{"formula": "PrBiTe₂Cl₂", "sg": "No. 99", "xc": "DFT-LDA", "largest local spin magnetic moment μ_spin [μB]": 2.020}